Calculated properties

Crystal; Symmetry; System; experimental value; Theory; Result
beta-MgPd3; Pm-3m, #221; -; -; MACE-MPA-0 (machine-learned potential); lowest optical phonon at the zone centre (negative if imaginary) 113.8 cm⁻¹
NaLiV2Se4; P2/m, #10; -; -; MACE-MPA-0 (machine-learned potential); lowest optical phonon at the zone centre (negative if imaginary) -83.10 cm⁻¹
SnGeSi2O8; Pm, #6; -; -; rigid-ion Morse (force field); lowest optical phonon at the zone centre (negative if imaginary) -99.95 cm⁻¹
Rh3Si2; P-3m1; +1% biaxial strain in the (0001) plane; -; r2SCAN; lowest optical phonon at the zone centre (negative if imaginary) 170.8 cm⁻¹
Cd2HgSTe2; P3m1, #156; -; -; PET-MAD-S 1.6 (machine-learned potential); lowest optical phonon at the zone centre (negative if imaginary) 21.40 cm⁻¹
CuIn2SbS2; I-4m2, #119; -; -; PBEsol; lowest optical phonon at the zone centre (negative if imaginary) 32.03 cm⁻¹
Ba2HfO4; I4/mmm; at 12 GPa; -; PBE; "lowest optical phonon at the zone centre (negative if imaginary) 104.1 cm⁻¹; mean electronic relative permittivity 4.444"
ZnN2H4Se; P2_1, #4; using the ZnN2H4Te cell parameters; -; PBEsol; lowest optical phonon at the zone centre (negative if imaginary) 59.38 cm⁻¹
In5N2As3; C2, #5; -; -; PET-OMat-S+D3(BJ) (machine-learned potential); lowest optical phonon at the zone centre (negative if imaginary) 60.29 cm⁻¹
HfTi6C7; R-3m; -; -; PET-OMat-S (machine-learned potential); lowest optical phonon at the zone centre (negative if imaginary) 84.47 cm⁻¹
fluorite-type Al2Cu; Fm-3m; -; -; PET-OMat-S (machine-learned potential); lowest optical phonon at the zone centre (negative if imaginary) 255.7 cm⁻¹
SiGe; P6_3/mmc, #194; ε_[11-20] = -1.2%, uniaxial; -; GFN1-xTB (tight binding); lowest optical phonon at the zone centre (negative if imaginary) 49.79 cm⁻¹
W3Nb4; R3m; -; -; PET-OMat-S (machine-learned potential); lowest optical phonon at the zone centre (negative if imaginary) 22.31 cm⁻¹
wurtzite gallium nitride; P6_3mc, #186; ε_biax = -1.5% in the (11-20) plane; -; PET-MAD-S 1.6 (machine-learned potential); lowest optical phonon at the zone centre (negative if imaginary) 141.2 cm⁻¹
HgZnSeTe; R3m, #160; -; -; r2SCAN; lowest optical phonon at the zone centre (negative if imaginary) 27.34 cm⁻¹
Hg2PbSe2Te; Immm, #71; -; -; PET-MAD-S 1.6 (machine-learned potential); lowest optical phonon at the zone centre (negative if imaginary) -78.21 cm⁻¹
CaTiAsBr; Pmm2, #25; -; -; PET-OMat-S (machine-learned potential); lowest optical phonon at the zone centre (negative if imaginary) 53.00 cm⁻¹
corundum-type indium oxide; -; -; In2O3 (Ia-3): electronic permittivity = 3.95, refractive index = 2.043 (single crystal, at 800 nm); r2SCAN; "lowest optical phonon at the zone centre (negative if imaginary) 127.6 cm⁻¹; mean electronic relative permittivity 4.473; long-wavelength refractive index (mean over directions) 2.115"
Ba3HfZrO7; I4mm, #107; -; -; MACE-MPA-0 (machine-learned potential); lowest optical phonon at the zone centre (negative if imaginary) 59.66 cm⁻¹
thallium iodide; -; 2D sheet, +0.5% in-plane biaxial strain; -; LDA; lowest optical phonon at the zone centre (negative if imaginary) 20.23 cm⁻¹
TiZr4N5; Immm, #71; -; -; SevenNet-0 (machine-learned potential); lowest optical phonon at the zone centre (negative if imaginary) 111.0 cm⁻¹
Ga4P2AsSb; P-42m, #111; -; -; PBE+D3(BJ); lowest optical phonon at the zone centre (negative if imaginary) 63.99 cm⁻¹
BaZrO2Se; P4/mmm, #123; at a pressure of 10 GPa; -; PBEsol; lowest optical phonon at the zone centre (negative if imaginary) -132.3 cm⁻¹
TiSn3S3Se5; Pm, #6; -; -; PET-OMat-S+D3(BJ) (machine-learned potential); lowest optical phonon at the zone centre (negative if imaginary) 27.71 cm⁻¹